DFT results

monoclinic W3Se2Br12 (No. 12); r2SCAN+rVV10; computed band gap 0.8 eV